| crystal | symmetry | case | functional | remark | ionisation energy [eV] |
|---|---|---|---|---|---|
| SnI2O6F2 | - | chlorine replacing oxygen (ClO) (site 1 of 3) in a sheet, on 1 of 18 sublattice sites | GGA-PBEsol | doubtful | 5.94 |
| KTlSe3 | Cmc2_1 | (110) surface, 18.0 Å thick film | GGA-PBEsol | - | 4.66 |
| LiO | Pnma | (001) surface, 12.3 Å thick film | HSE | - | 4.97 |
| BiGaTeO6 | P312 | (11-20) surface, 5.2 Å thick film | GGA-PBEsol | - | 7.28 |
| ordered GeS0.4Se0.4Te0.2 | Cm | (010) surface, 5.9 Å thick film | rev-vdW-DF2 | - | 4.95 |
| SrSnS2 | P2_1/m | (010) surface, 8.3 Å thick film | PBEsol+D3(BJ) | - | 4.19 |
| RbHg2InTe4 | I222 | (010) surface, 8.8 Å thick film | r²SCAN | - | 5.74 |
| YFBr2 | - | Te substituting for Br in a sheet, 1 in 18 | r2SCAN+rVV10 | - | 6.74 |